Calculations on orthorhombic intermetallic PdAgSn$_8$ in No. 21 with PET-OMat-S (machine-learned potential) yield a lowest optical phonon at the zone centre (negative if imaginary) of 25.83 cm⁻¹.
With PBEsol, we obtain for β-quartz-type beryllium difluoride a lowest optical phonon at the zone centre (negative if imaginary) of -45.90 cm⁻¹, a mean electronic relative permittivity of 1.758, a long-wavelength refractive index (mean over directions) of 1.326 and a birefringence (extraordinary less ordinary index) of 0.002. Experimentally, BeF2 (amorphous) has a refractive index of 1.275 (visible light, printed wavelength doubtful).
With PET-OMAD-S (machine-learned potential), we obtain for hexagonal ZnSe (zinc(II) selenide) in No. 186 (keeping the ZnS lattice) a lowest optical phonon at the zone centre (negative if imaginary) of 29.11 cm⁻¹.
Calculations on TaSi5C5Sn in P3 with PET-OMat-S (machine-learned potential) yield a lowest optical phonon at the zone centre (negative if imaginary) of 138.9 cm⁻¹.
Calculations on trigonal Cd$_2$ClSb in No. 156 with PBEsol yield a lowest optical phonon at the zone centre (negative if imaginary) of 45.38 cm⁻¹.
With PBEsol, we obtain for tetragonal ordered Sc$_{0.5}$In$_{0.5}$N in No. 123 (uniaxial strain ε = +1.2% along [110]) a lowest optical phonon at the zone centre (negative if imaginary) of 140.3 cm⁻¹.
With PBE, we obtain for YScN2 in P4/mmm a lowest optical phonon at the zone centre (negative if imaginary) of -131.0 cm⁻¹.
Calculations on rhombohedral PbTiO$_3$ (lead titanium oxide) in No. 155 with PBE yield a lowest optical phonon at the zone centre (negative if imaginary) of 21.90 cm⁻¹.
With PBEsol, we obtain for trigonal AlAsInP in No. 156 a lowest optical phonon at the zone centre (negative if imaginary) of 63.82 cm⁻¹.
Calculations on WC-type tungsten mononitride (uniaxial strain ε = +3.6% along [1$\bar{1}$00]) with PBE yield a lowest optical phonon at the zone centre (negative if imaginary) of 411.3 cm⁻¹.
With PBE, we obtain for trigonal ordered Cd$_{0.5}$Hg$_{0.5}$S in No. 156 ((0001) plane strained biaxially by +1.5%) a lowest optical phonon at the zone centre (negative if imaginary) of 33.53 cm⁻¹.
Calculations on tetragonal intermetallic Ti$_2$TaAl$_3$ in No. 123 with SevenNet-l3i5 (machine-learned potential) yield a lowest optical phonon at the zone centre (negative if imaginary) of 72.87 cm⁻¹.
Calculations on orthorhombic tin niobium germanide SnNbGe$_2$ in No. 25 with PBEsol yield a lowest optical phonon at the zone centre (negative if imaginary) of -85.73 cm⁻¹.
Calculations on tetragonal lead zirconium hafnium oxide Pb$_2$ZrHfO$_6$ in No. 99 with SevenNet-l3i5 (machine-learned potential) yield a lowest optical phonon at the zone centre (negative if imaginary) of -48.93 cm⁻¹.
With PBE, we obtain for hexagonal SnC (tin monocarbide) in No. 186 a lowest optical phonon at the zone centre (negative if imaginary) of 75.36 cm⁻¹.
With PET-OMAD-S+D3(BJ) (machine-learned potential), we obtain for orthorhombic B$_2$NP in No. 35 (at p = 3 GPa) a lowest optical phonon at the zone centre (negative if imaginary) of -100.1 cm⁻¹.
With PBEsol, we obtain for monoclinic lead tin titanium oxide Pb$_2$SnTiO$_6$ in No. 14 a lowest optical phonon at the zone centre (negative if imaginary) of -167.3 cm⁻¹.
With PET-OMat-S (machine-learned potential), we obtain for tetragonal ruthenium iridium silicide Ru$_2$Ir$_3$Si$_{10}$ in No. 139 a lowest optical phonon at the zone centre (negative if imaginary) of 36.83 cm⁻¹.
With MACE-MPA-0 (machine-learned potential), we obtain for monoclinic Pb$_2$SSe$_2$Zn in No. 8 a lowest optical phonon at the zone centre (negative if imaginary) of 33.41 cm⁻¹.
With WC, we obtain for hexagonal rubidium thallium telluride RbTlTe$_2$ in No. 194 a lowest optical phonon at the zone centre (negative if imaginary) of 23.00 cm⁻¹.
Calculations on Fe2PtPd in P4/mmm with MACE-MPA-0 (machine-learned potential) yield a lowest optical phonon at the zone centre (negative if imaginary) of 87.56 cm⁻¹.
With PBEsol, we obtain for orthorhombic HgSe$_2$Te$_2$Zn$_3$ in No. 25 a lowest optical phonon at the zone centre (negative if imaginary) of 22.81 cm⁻¹.
Calculations on orthorhombic SnO$_2$ (stannic oxide) in No. 20 with PBE yield a lowest optical phonon at the zone centre (negative if imaginary) of -55.17 cm⁻¹.
With PET-OMat-S+D3(BJ) (machine-learned potential), we obtain for orthorhombic LuCrO$_3$ (lutetium chromite) in No. 62 (at p = 3 GPa) (remark: not the ground state) a lowest optical phonon at the zone centre (negative if imaginary) of 77.91 cm⁻¹.